Computed values

Tl2HgNpCl6 in R3 by r²SCAN+rVV10 → in-plane electron effective mass m*ab 32 m_0
K2ZrI2Br4 in C2/m by r²SCAN+rVV10 → electron effective mass at 4° from the normal to the bc plane 1.5 m_0, conduction-band effective mass at 4° from the c axis 3.2 m_0, electron m* (∥ b) 3.4 m_0
trigonal OsNpNaO6 in P-31c by r²SCAN → in-plane electron effective mass m*ab 6.3 m_0
orthorhombic HfScLiS4 in Imma by r²SCAN → electron effective mass me* along the a direction 0.35 m_0, electron m* (∥ b) 0.56 m_0, electron effective mass along the c axis 0.82 m_0
rhombohedral CoGeB2O6 in R-3 by r²SCAN+U → in-plane electron effective mass m*ab 22 m_0
tetragonal Tl2OsCl6 (thallium hexachloroosmate) in I4/mmm by r²SCAN+rVV10 → in-plane electron effective mass m*ab 6.7 m_0, electron effective mass along the c axis 4.4 m_0
K2LiP in Cmcm by r²SCAN+rVV10 → electron effective mass me* along the a direction 0.23 m_0, electron effective mass along the c axis 0.24 m_0, electron m* (∥ b) 0.27 m_0
YSbTe in Pnma by r²SCAN+rVV10 → electron effective mass me* along the a direction 0.31 m_0, electron m* (∥ b) 0.55 m_0, electron effective mass along the c axis 0.64 m_0
monoclinic Y2Si9B36C in Cm by r²SCAN → effective electron mass at 23° to the ab-plane normal 0.49 m_0, electron m* (∥ b) 0.54 m_0, effective electron mass at 5° to the [10−1] direction 0.75 m_0
triclinic C17H13F3O2S in P-1 by r²SCAN+rVV10 → electron effective mass me* at 24° from a 2.2 m_0, effective electron mass at 11° to the [1−10] direction 2.9 m_0, conduction-band effective mass at 7° from the c axis 7.2 m_0
trigonal Cr2RbCl6 in P-31m by r²SCAN+U+rVV10 → in-plane electron effective mass m*ab 9.4 m_0, electron effective mass along the c axis 33 m_0
rhombohedral SnInCl3 in R-3 by r²SCAN+rVV10 → in-plane electron effective mass m*ab 1.1 m_0, electron effective mass along the c axis 0.74 m_0
orthorhombic YLiO2 in Pnma by r²SCAN → electron m* (∥ b) 0.59 m_0, electron effective mass along the c axis 1.3 m_0, electron effective mass me* along the a direction 3.0 m_0
columbite cobalt niobate by r²SCAN+U → electron effective mass me* along the a direction 2.4 m_0, electron effective mass along the c axis 3.5 m_0, electron m* (∥ b) 3.6 m_0
monoclinic BiSbBr6 in C2 by r²SCAN+rVV10 → electron m* (∥ b) 0.50 m_0, electron effective mass me* at 7° from a 0.53 m_0, effective electron mass at 7° to the ab-plane normal 3.1 m_0
TlCdHfF7 in Cmcm by r²SCAN → electron effective mass along the c axis 0.72 m_0, electron effective mass me* along the a direction 1.2 m_0, electron m* (∥ b) 1.2 m_0
triclinic C20H24N6NiO4 in P-1 by r²SCAN+rVV10 → conduction-band effective mass 13° off the ac-plane normal 5.3 m_0, conduction-band effective mass at 16° from the c axis 20 m_0, electron effective mass at 18° from the normal to the bc plane 47 m_0
orthorhombic IrSnK3Cl8 in Pmn21 by r²SCAN+rVV10 → electron effective mass me* along the a direction 1.6 m_0, electron m* (∥ b) 2.4 m_0, electron effective mass along the c axis 4.6 m_0
monoclinic PtAg2Br8 in C2/m by r²SCAN+rVV10 → effective electron mass at 22° to the [101] direction 0.62 m_0, effective electron mass at 5° to the [10−1] direction 4.3 m_0, electron m* (∥ b) 5.8 m_0
monoclinic IrCd2Na2O6 in C2/m by r²SCAN → electron effective mass me* along the a direction 0.71 m_0, electron m* (∥ b) 1.9 m_0
triclinic C12H14CoN4O5Se2 in P-1 by r²SCAN+rVV10 → conduction-band effective mass at 6° from the c axis 3.6 m_0, effective electron mass at 4° to the [1−10] direction 12 m_0
monoclinic Al2CuLi3O6 in C2/m by r²SCAN → electron effective mass me* along the a direction 3.4 m_0, electron m* (∥ b) 5.3 m_0
monoclinic Y2Ba2Ge4O13 in C2/c by r²SCAN → effective electron mass at 16° to the ab-plane normal 0.47 m_0, effective electron mass m*e (⊥ to that direction) 0.44 m_0
La3CuSe6 in P21/m by r²SCAN+rVV10 → electron m* (∥ b) 0.080 m_0, effective electron mass at 6° to the [10−1] direction 4.9 m_0, effective electron mass at 13° to the [101] direction 6.5 m_0